Simulation summary

Task: estimate the r²SCAN with spin-orbit coupling result for TlBiTe2 in R-3m.
Answer: signed inversion gap at the r2SCAN level (positive if normal, negative if inverted) -0.24 eV

Q: What does r²SCAN with spin-orbit coupling give for Ag3 Bi1 Te3 in R-3, No. 148?
A: The signed inversion gap at the r2SCAN level (positive if normal, negative if inverted) is 0.85 eV.

Task: estimate the r²SCAN with spin-orbit coupling result for chalcopyrite TlCuS2 in I-42d, No. 122.
Answer: signed inversion gap at the r2SCAN level (positive if normal, negative if inverted) -0.66 eV

Task: estimate the r²SCAN with spin-orbit coupling result for kawazulite (Bi2Te2Se).
Answer: signed inversion gap at the r2SCAN level (positive if normal, negative if inverted) -0.25 eV